Computed values

Cs2GeCl5Br in I4mm, +3% uniaxial strain along [001] by HSE => average transverse strain -0.804 %